Calculated properties

According to r2SCAN + Landauer transport, Mo impurity at the fcc Rh Σ9 (221)[1-10] symmetric tilt GB (sitting substitutionally on Rh positions, solute excess counted as 4.62 solute atoms per nm²) (remark: this method missed its lab check on pure metals' clean boundaries; may not be converged) has a segregation-induced change in GB specific resistance of 0.204 fΩ m², a specific resistance (resistance × area) of 0.608 fΩ m², an average probability of electron reflection of 57.8 % and a Landauer conductance per unit area of 0.9508 ×10¹⁵ S/m².
At the HSE06 on r2SCAN geometries level, an O atom (bonded to 2 In, 1 Ga and 1 Zn at 1.84 to 2.52 Å) in amorphous In-Ga-Zn oxide (In:Ga:Zn = 5:1:6) (defect-free, quenched sample 7) (remark: such values missed their lab check; a learned potential made the glass) shows a ¹⁷O C_Q of 3.35 MHz.
At the DD-PBE0 on HSE06 geometries level, the (Y_{Hf}–Li_{i}) defect complex in monoclinic HfO2 (charge -1, spin 1/2, about C1 symmetry, nucleus: Hf with 7 O at 2.04 to 2.26 Å, 3.64 Å from the atom with the most spin) (remark: this charge is never the stable one) shows a ∫(ρ↑ − ρ↓) dV over the atom's Voronoi cell of 0.008 electrons.
At the r2SCAN on r2SCAN+rVV10 geometries level, a C atom (in C5HF6O2; bonded to O and 2 C; one of 2 alike) of reacted hexafluoroacetylacetone (enol) (split into C5HF6O2 (on Cu) and H (on O)) on bare (111) face of Cu2O (areal coverage of 0.81 per square nanometer) (remark: another termination may be more stable; the surface is metastable, as it has a lower form; includes a rearrangement of the slab; other products may be lower) shows a ground-state partial charge on C from Bader analysis of 0.82 e.
At the PBEsol on HSE06 geometries level, Os on Ti's site in tetragonal SrTiO3 (I4/mcm) (charge +2, spin 1, about C1 symmetry) (remark: some of the distortion may be the host's own) shows a sum of O atomic spin populations of 0.80 electrons, a sum of Os atomic spin populations of 1.04 electrons, a sum of Sr atomic spin populations of 0.03 electrons and a sum of Ti atomic spin populations of 0.13 electrons.
According to r²SCAN, an O vacancy near the interface of amorphous SiO2 on rutile SnO2(101) (1.9 Å into the rutile SnO2 from interface 1, total charge +1, reaction: H in the O vacancy → the vacancy + H on a nearby anion) (remark: one path at one site in one model; a route with other bond changes is lower; not checked against measurements) has a forward activation energy of 1.95 eV and an E_TS − E_FS of 2.19 eV.
At the HSE06 on r2SCAN geometries level, an H atom (of a hydroxyl; nearest O at 1.000 and 1.67 Å; its O has Ga at 1.90 Å (which has 4 O), Zn at 2.00 Å (5 O)) at interstitial H (charge +1; as a hydroxyl; nearest metals Ga at 2.2 Å, Ga at 2.4 Å, Zn at 2.5 Å, In at 3.0 Å and In at 3.0 Å) in amorphous multicomponent oxide with In, Ga and Zn cations in a mole ratio of 3:2:1 (remark: such values missed their lab check, which had only other elements; a learned potential made the glass) shows a ²H quadrupole coupling constant C_Q of 0.192 MHz and an EFG tensor asymmetry of 0.15.
At the DD-PBE0 on HSE06 geometries level, Be on Ga's site next to Mn on Ga's site in wurtzite GaN (P63mc) (charge +1, spin 1, about Cs symmetry, nucleus: Mn with 4 N at 1.72 to 1.84 Å, part of the defect and with the most spin) shows a ∫(ρ↑ − ρ↓) dV over the atom's Voronoi cell of 2.060 electrons.
At the HSE06 ΔSCF level, an O atom (bonded to 2 Si at 1.61 to 1.67 Å with an angle of 126°; 2.4 Å from the defect's centre; 0.8 Å into the amorphous Si3N4 from the interface) at a Si dangling bond (backed by two N and one O) with added Br (charge 0; 0.2 Å into the amorphous SiO2 from the interface) in a stack of layer of SiO2 on top of Si3N4 (remark: atoms' shifts narrowly missed their lab check; one small model of the interface) shows an O 1s core-level shift relative to the same atom in the defect-free structure of 0.29 eV.
According to r2SCAN+rVV10, an Nb atom at an interstitial site inside a suspended 2H-WSe2 monolayer (remark: the same atoms are lower as another defect; not checked against measurements) has a binding energy of the free neutral atom to the sheet (positive if bound) of 2.18 eV.
According to HSE06 on r2SCAN geometries, Se_Si at a 60-degree perfect dislocation in cubic Si (Fd-3m, No. 227) (Burgers vector 1/2⟨110⟩, line along ⟨110⟩, glide plane (111), core structure: glide set, with a 5/7 ring and its core atoms paired along the line, one defect per 15.4 Å of line) (remark: the same calculation in r2SCAN missed its lab check) has a defect–dislocation interaction energy, attraction counted as positive, Fermi energy 0.23 eV above the valence band edge of 0.62 eV and a defect–dislocation interaction energy, attraction counted as positive, Fermi energy 0.73 eV above the valence band edge of 1.44 eV.
At the DD-r2SCAN level, the (F_{O}–H_{i}) defect complex in quartz (SiO2) (P3221, No. 154) (total magnetic moment 0 μB for q = +2 and 1 μB for q = +1, metastable configuration at q = +1) (remark: one charge is never the lowest (negative U); the pair isn't bound at some charges; the carrier changes its orbital on the way; one vibration describes it poorly; from an extrapolated curve; such barriers missed their lab check, and real ones can be far lower) shows a non-radiative electron-capture barrier by Marcus theory, starting from charge state +2 of 0.17 eV.
At the r²SCAN level, interstitial B at the (112)[1-10] symmetric tilt grain boundary in C11b WSi2 (one solute atom per 0.82 nm²) (remark: not checked against measurements) shows a free surface segregation energy E_seg (bulk WSi2 interstitial reference, solute in its lowest-energy site on either fracture surface, exothermic negative) of -2.47 eV.
At the optB88-vdW//rev-vdW-DF2 level, dissociation of adsorbed SiH3CH3 into adsorbed CH3 and SiH3 on Ni/Si-terminated NiSi(111) with 0.6 1,4-diisopropyl-1,4-diazabutadiene (iPr-dad) per nm² already adsorbed (1.54 nm² cell, iPr-dad: 1,4-diisopropyl-1,4-diazabutadiene) (remark: not checked against measurements; an adsorbed state may be short-lived) shows a Δ_rE for separately adsorbed species of -1.19 eV.
According to ωB97M-V/SMD//B3LYP-D4, the first activated complex in the wet oxidation of the Ga-P bond of GaP cluster Ga(OH)2(H2O)-PH2 by H2O2 in aqueous solution (no further explicit waters, etchant at 1 mol/L, multistep oxidation; at this point: Ga-O forms, Ga-O breaks and H transfer) has a Ga-P Wiberg bond order (bond to the leaving group) of 0.97, an IAO charge on the central Ga atom of 1.09 e, an IAO partial charge of the leaving phosphorus atom of -0.19 e and a Wiberg index of the developing Ga···O bond of 0.27.
At the rev-vdW-DF2 level, the loss of one Cl atom from adsorbed MoO2Cl2 to the Mo(321) surface, leaving MoO2Cl* and Cl*, at a NH precoverage of 12.6 per nm² (supercell area of 1.11 nm²) (remark: the saddle has no imaginary mode on a rigid slab) shows a transition-state Mo–Cl bond length for the bond being broken of 3.50 Å, a net Bader charge on the adsorbate in the activated complex of -1.29 e and a ΔZPE‡ (forward) of 0.00 eV.
According to r2SCAN+rVV10, a 4-layer stack of GaS in AbbA BccB AbbA BaaB stacking (sites lettered from the bottom, anions in capitals) (remark: not checked against measurements) has a CBM weight on layer 1 from the bottom of 3 %, a CBM weight on layer 2 from the bottom of 30 %, a CBM weight on layer 3 from the bottom of 47 % and a CBM weight on layer 4 from the bottom of 20 %.
At the r²SCAN level, an O atom (bonded to 1 In and 3 Zn; 2.86 Å from the defect) at interstitial H (charge -1; as a hydroxyl; nearest metals Zn at 2.4 Å, Zn at 2.7 Å, Zn at 2.7 Å, In at 2.8 Å and In at 2.9 Å) in amorphous indium-zinc oxide (1:3 In:Zn) (remark: such values missed their lab check; a learned potential made the glass; it may ionize in a larger cell; metals trap two of the electrons, and in HSE06 such forms are almost never as stable as charge +1; includes a lasting rearrangement of the glass) shows a ¹⁷O C_Q of 1.86 MHz and an EFG tensor asymmetry of 0.87.
At the r²SCAN level, a freestanding 2.31-nm-thick (111)-oriented thin film of tetragonal TiAl (P4/mmm, No. 123) (slab of 10 atomic layers, Miller indices based on the 4-atom cell) (remark: a lower magnetic state may have been missed; magnetic here, unlike the bulk, perhaps spuriously; functionals differ widely on its moments) shows a maximum atomic magnetic moment of 1.11 μB, a lowest signed atom-resolved magnetic moment (positive along the largest moment) of -0.28 μB and a net magnetic moment per 20-atom cell (sum of atomic moments) of 2.34 μB.
At the ωB97M-V/SMD//B3LYP-D4 with no outer waters level, the aqueous conversion of [Zn(C4H13N3)(H2O)3]²⁺ (octahedral, singlet, ligand bound by 3 amine N) to [Zn(C4H13N3)(H2O)]²⁺ (tetrahedral, singlet, ligand bound by 3 amine N) (balanced by liquid water; ligand, in any protonation state: diethylenetriamine) (remark: not checked against measurements) shows a ΔG° at 25 °C of 4.2 kJ/mol.
According to r²SCAN, an In atom (bonded to 6 O at 2.11 to 2.44 Å) in amorphous indium-zinc oxide (5:1 In:Zn) (no defects, quench #4) (remark: such values missed their lab check, which had only other elements; a learned potential made the glass) has a C_Q (e²qQ/h) of ¹¹⁵In of 165 MHz and an EFG tensor asymmetry of 0.71.
According to ωB97M-V//ωB97X-D3(BJ), the gas-phase dissociation MnCp(CO)(PH3)⁻ → Mn(CO)(PH3)⁻ + Cp (remark: not checked against measurements; spin-contaminated) has a dissociation energy (T = 0 K) of 3.69 eV.
According to r2SCAN+rVV10, substitutional Mo on the Si site near the interface of amorphous SiO2 on monolayer MoS2 (d = 6.9 Å from interface 2 into a-SiO2, local coordination 4 × O) (remark: one site in one model; one charge is only metastable; includes a wider rearrangement of the stack; the same calculation in HSE06 missed its lab check) has a CTL (0/-1) referenced to the VBM of single-layer MoS2 of 3.06 eV.
According to r²SCAN, an In atom (with a share of the trapped electrons; neighbours O at 2.11, 2.15, 2.15 and 2.17 Å; nearest metal In at 2.99 Å; 1.99 Å from the defect) at an O vacancy holding one H (charge -1; as H on metal; the missing O was bonded to 4 In; nearest metals In at 2.0 Å, In at 2.0 Å, In at 2.5 Å, In at 2.5 Å and Zn at 3.4 Å) in amorphous multicomponent oxide with In, Ga and Zn cations in a mole ratio of 10:1:1 (remark: such values missed their lab check, which had only other elements; a learned potential made the glass; it may ionize in a larger cell; metals trap two of the electrons, and in HSE06 such forms are almost never as stable as charge +1) has a C_Q (e²qQ/h) of ¹¹⁵In of -179 MHz and an EFG tensor asymmetry of 0.69.
According to RPBE ΔSCF on r2SCAN+rVV10 geometries, a C atom (bonded to 2 H and 2 C; one of 2 alike) of intact adsorbed Ru(EtCp)2 on bare (100)-oriented copper surface (areal coverage of 0.99 per square nanometer) (remark: its lab check passed, but had no case like this; partly dissociated, with a bond stretched by over 18%) has a C 1s binding energy (referenced to the Fermi level, calibrated to one measured line) of 285.12 eV.
According to r²SCAN, an O atom (bonded to 1 In and 3 Zn; to 2 In and 1 Zn without the defect; 2.15 Å from the defect) at an O vacancy with one H 3.6 Å away (charge -1; as H on metal; the missing O was bonded to 2 In and 1 Zn; the metals nearest to the vacant site are Zn at 1.4 Å, Ga at 1.5 Å, In at 2.4 Å, Zn at 2.9 Å and Zn at 3.5 Å) in amorphous InGaZnO4 (cooled at 3 K/ps) (remark: such values missed their lab check; a learned potential made the glass; metals trap two of the electrons, and in HSE06 such forms are almost never as stable as charge +1) has a ¹⁷O C_Q of -5.05 MHz and an EFG tensor asymmetry of 0.43.
At the LDA level, perovskite-phase CaTiO3 with Sr occupying 1 of the Ca sites and Hf occupying 1 of the Ti sites in 8 formula units (stress-free P1 structure, one SQS configuration, axes of the pseudocubic cell with a ≤ b ≤ c) (remark: the same calculation in r2SCAN+rVV10 missed its lab check; the perovskite cell's tilts and polarity may come from its cation order; the cell is polar, so this may be a frozen ferroelectric's response) shows a soft-mode frequency ω_s in the a direction of 57 cm⁻¹, a soft TO mode frequency for E ∥ b of 57 cm⁻¹, a soft-mode frequency along the c axis of 105 cm⁻¹, a soft-mode dielectric strength normalised to the sum over all polar phonons (E ∥ a) of 0.30, a proportion of the ionic dielectric response along b arising from the soft phonon of 0.18 and a soft-mode fraction of the ionic dielectric constant along c of 0.18.
According to optB88-vdW//rev-vdW-DF2, CHOH adsorbed on Ir(111) precovered with 3.1 acac per nm² (1.61 nm² cell, acac: acetylacetonate) (remark: the same calculation in rev-vdW-DF2 missed its lab check on clean surfaces; the layer rearranges into a lower form than its reference; the layer has a lower arrangement that the search missed; the search may have missed a lower arrangement of the layer) has a formation energy relative to CH4(g), H2O(g) and H2(g) of 1.83 eV.
According to DD-PBE0 on HSE06 geometries, a Pt_{Si} center in 4H-SiC (4H polytype, charge -1, spin 3/2, on the hexagonal site of Si, about C3v symmetry, nucleus: Si with 4 C at 1.84 to 1.90 Å, 3.09 Å from the atom with the most spin, mean of 6 alike) (remark: the isotropic part lacks core polarization) has a Fermi-contact hyperfine coupling a for silicon-29 of -2.25 MHz and an anisotropic HF interaction constant b for ²⁹Si (defined by A∥ = a + 2b) of -0.28 MHz.
According to RPBE on rescaled rev-vdW-DF2 geometries, inward diffusion of O at the Pt(111) surface (the most weakly bound atom of an adsorbed layer of 4.2 O atoms/nm² (2 per cell), with the others left on the surface, from its most stable site on the surface to that up to 2.15 Å deep) (remark: not checked against measurements) has an E_a (overall, without ZPE) of 1.44 eV.
At the optB88-vdW//rev-vdW-DF2 level, the reaction NiCp(NO)* → Ni(Cp)* + NO* on Ni-terminated δ-Ni2Si(100) (axes b < a < c) precovered with 3.8 Cl per nm² (supercell area of 1.05 nm²) (remark: the same calculation in rev-vdW-DF2 missed its lab check on clean surfaces' barriers; the layer rearranges into a higher form than its reference, and a lower one may exist; an adsorbate's ring lies on the surface, and has nearly left its metal) shows an activation energy (E_a) relative to the adsorbed reactant state of 0.59 eV.
At the r²SCAN level, an O atom (bonded to 1 In and 3 Ga; 3.17 Å from the defect) at an O vacancy (charge +2; the missing O was bonded to 1 In, 1 Ga and 1 Zn; nearest metals Zn at 2.2 Å, In at 2.4 Å, Ga at 2.7 Å, Ga at 3.2 Å and Ga at 3.8 Å) in amorphous multicomponent oxide with In, Ga and Zn cations in a mole ratio of 1:4:1 (remark: not checked against measurements; a learned potential made the glass; without the cell's charged background, about 0.2 eV higher per unit of positive charge; with the core hole its sign may differ) shows an initial-state oxygen 1s core-electron binding energy minus its mean value in the film without defects of 0.47 eV and a ΔE_B(O 1s, initial state) with respect to the same site in the defect-free cell of 0.27 eV.